First-principles data

Q: What does DFT-r2SCAN give for a freestanding 0.2-nm-thick (11-20)-oriented thin film of Ni<sub>2</sub>Al<sub>3</sub> (P-3m1) (1-atomic-layer slab, [0001] transport direction, 300 K) (remark: not checked against measurements)?
A: The G<sub>ball</sub>/W is 3.48 G₀/nm, the Sharvin conductance per unit cross section G<sub>Sh</sub>/A is 1.35 ×10¹⁵ S/m², the ballistic conductance per unit area relative to bulk is 3.15 and the conductivity normalised by its bulk value at the same constant τ is 2.43.

Q: What does HSE06 ΔSCF on r²SCAN geometries give for a defect pair of N substituting for O and Ti substituting for Mg in periclase (MgO) (charge +1, atom: Ti with 1 N at 1.82 Å and 5 O at 2.04 to 2.25 Å, part of the defect) (remark: such values missed their lab check, which had only other elements)?
A: The Ti 2p core-level shift with respect to Ti_Mg in the +2 charge state is -1.81 eV.

Task: estimate the r²SCAN+rVV10//rev-vdW-DF2 result for the reaction CHC(O)O* + O* → CC(O)O* + OH* on Rh(100) (remark: the same calculation in rev-vdW-DF2 missed its lab check).
Answer: transition-state energy relative to the separately adsorbed reactants 0.92 eV

Task: estimate the binary-encounter-Bethe (BEB) theory on G0W0 levels//ωB97X-D3(BJ) result for gaseous TiCl(NH2)3 (name: triamidochlorotitanium) (remark: not checked against measurements).
Answer: total electron impact ionisation cross-section at 70 eV 16.2 Å², total electron impact ionisation cross-section at 100 eV 15.8 Å², total electron impact ionisation cross-section at 200 eV 12.6 Å², total electron impact ionisation cross-section at 500 eV 7.45 Å² and total electron impact ionisation cross-section at 1000 eV 4.53 Å²

Task: estimate the DFT-HSE06 result for a defect pair of In substituting for Hf and S substituting for O in monoclinic HfO<sub>2</sub> (P2<sub>1</sub>/c) (charge 0, spin 1/2, on the O site with 3 Hf at a mean 2.08 Å, about C1 symmetry, nucleus: O with 3 Hf at 2.08 to 2.14 Å, 2.99 Å from the atom with the most spin) (remark: this charge is never the stable one).
Answer: smallest-magnitude principal value of the ¹⁷O hyperfine tensor -2.90 MHz, intermediate-magnitude principal value of the ¹⁷O hyperfine tensor -2.92 MHz, ¹⁷O principal hyperfine coupling constant (largest in magnitude) -15.3 MHz and core-polarization contribution to the ¹⁷O isotropic hyperfine coupling constant 3.25 MHz

Q: What does ωB97M-V//ωB97X-D3(BJ) give for the gas-phase conversion of GaH<sub>2</sub>F to GaH<sub>3</sub> via protonolysis by H<sub>2</sub> with release of HF (remark: this method missed its lab check on activation energies)?
A: The enthalpy barrier at 298 K with respect to the free reactants on the singlet potential energy surface is 100.0 kJ/mol.

Task: estimate the r²SCAN ΔSCF on r²SCAN+rVV10 geometries result for a C atom (in C6H15O3Ti; bonded to 2 H, O and C; one of 3 alike) of the adsorbed product of the step O-H* + Ti(OEt)4 → O-Ti(OEt)3* + EtOH on anatase TiO<sub>2</sub>(001) hydroxylated to 4.7 terminal OH groups/nm² (0.78 nm⁻² coverage) (remark: its lab check passed, but had no case like this; the real surface's full reconstruction is left out; the product may have lower forms).
Answer: binding energy E<sub>b</sub> of the carbon 1s level with respect to the vacuum level of the surface without adsorbates (calibrated to one measured line) 291.81 eV

Q: What does r²SCAN-D4/SMD//B3LYP-D4 give for the solution-phase oxidation by HO<sub>2</sub>⁻ of the Si–Si linkage in SiH(SiH<sub>3</sub>)<sub>2</sub>–SiH<sub>3</sub> (a cluster mimicking silicon, with water as solvent) (2 extra explicit H2O, [etchant] = 1 M, multistep oxidation, not the lowest path found) (remark: this method missed its lab check)?
A: The ΔG‡ at 25 °C (maximum rise in G from the reactants or any prior minimum) is 34.2 kJ/mol.

Q: What does LAK with a full core hole on r²SCAN geometries give for an O atom (neighbours Ga at 1.79 Å (which has 4 O), Zn at 1.87 Å (4 O), In at 2.15 Å (5 O)) in reduced-density amorphous InGaZnO<sub>4</sub> (ρ = 5.24 g cm⁻³) (non-defective cell, melt-quench realization 6, spectrum broadened by 1 eV, photon energies calibrated using the experimental ZnO peak) (remark: such values missed their lab check; a learned potential made the glass)?
A: The O K-edge onset energy (σ = 0.25 Mb) is 532.19 eV, the centroid energy of the O K-edge absorption spectrum between 528 and 548 eV is 538.72 eV, the photon energy of the 1st of 3 absorption maxima at the oxygen K edge is 535.1 eV, the O K-edge photoabsorption peak location (no. 2 of 3) is 538.9 eV and the position of the 3rd of 3 oxygen K-edge X-ray absorption peaks is 544.3 eV.

Q: What does LC-ωPBE-D3(BJ)/SMD//B3LYP-D4 with no outer waters give for the aqueous conversion of [Cu(C4H4O4)(H2O)]⁻ (distorted T-shaped, singlet, ligand bound by 2 carboxyl O) to [Cu(C4H4O4)(H2O)2]⁻ (T-shaped, singlet, ligand bound by 1 carboxyl O) (balanced by liquid water; ligand, in any protonation state: succinate) (remark: not checked against measurements)?
A: The standard Gibbs free energy change at 25 °C is 20.4 kJ/mol.

Task: estimate the LAK on r²SCAN geometries result for a Zn atom (bonded to 4 O; 3.69 Å from the defect) at an O vacancy (charge +2; the missing O was bonded to 2 In and 2 Zn; nearest metals Zn at 2.3 Å, Zn at 2.3 Å, In at 2.7 Å, In at 3.0 Å and Zn at 3.0 Å) in a-In-Zn-O (cation ratio In:Zn = 1:2) (remark: such values missed their lab check; a learned potential made the glass).
Answer: ⁶⁷Zn quadrupolar coupling constant C_Q 14.8 MHz

Task: estimate the RPBE//rev-vdW-DF2 result for CH<sub>3</sub>NCH(ads) → CH<sub>3</sub>NC(ads) + H(ads) on RuAl(110) with mixed Al/Ru termination.
Answer: activation barrier relative to the adsorbed reactant 0.50 eV

Q: What does LAK on r²SCAN geometries give for an O atom (bonded to 1 In and 2 Ga at 1.83 to 2.20 Å) in amorphous In-Ga oxide (In:Ga = 1:2) (defect-free, quenched sample 7) (remark: such values missed their lab check; a learned potential made the glass)?
A: The ¹⁷O NMR quadrupolar coupling parameter C_Q is 5.08 MHz.

Q: What does DFT-r2SCAN give for Nb on Ga's site in wurtzite GaN (P63mc) (charge +1, 1 unpaired electron)?
A: The d<sub>NN</sub>(Nb–N) is 1.98 Å, the spring constant for stretching between niobium and the closest nitrogen atom is 13.4 eV/Å², the niobium–nitrogen separation for the 2nd to 3rd closest neighbouring nitrogen atoms is 2.01 Å, the radial force constant k<sub>r</sub> between Nb and each of the 2nd to 3rd closest neighbouring N atoms is 11.3 eV/Å², the 4th shortest Nb–N interatomic distance is 2.05 Å and the Nb–N stretching force constant for the 4th nearest N atom is 10.5 eV/Å².

Task: estimate the DFT-r2SCAN result for an In atom (bonded to 6 O; 3.46 Å from the defect) at an O vacancy with one H 4.0 Å away (charge -1; as H on metal; the missing O was bonded to 2 In and 2 Zn; the metals nearest to the vacant site are Ga at 1.6 Å, In at 1.6 Å, Zn at 2.1 Å, Ga at 3.2 Å and Zn at 3.4 Å) in amorphous phase of In-Ga-Zn-O with 3:1:1 cation stoichiometry (remark: not checked against measurements; a learned potential made the glass; it may ionize in a larger cell; metals trap two of the electrons, and in HSE06 such forms are almost never as stable as charge +1; without the cell's charged background, about 0.2 eV higher per unit of positive charge; with the core hole its sign may differ).
Answer: initial-state contribution to the In 1s binding energy shift from the average over In atoms in the defect-free film 0.12 eV and In 1s binding energy shift in the initial-state approximation, relative to the same atom without the defect -0.09 eV

Task: estimate the ωB97X-D3(BJ) result for Pt(CH<sub>3</sub>)<sub>2</sub>(cod) + Si<sub>2</sub>Cl<sub>6</sub> → Pt(SiCl<sub>3</sub>)(CH<sub>3</sub>)(cod) + SiCl<sub>3</sub>CH<sub>3</sub> (silylation, gas phase) (cod: 1,5-cyclooctadiene).
Answer: entropy change at 298 K and 1 bar from the separated reactants to the singlet activated complex of step 2 of 2 -223.2 J/(mol K) and ΔZPVE (TS minus isolated reactants, singlet PES, step 2 of 2) 9.5 kJ/mol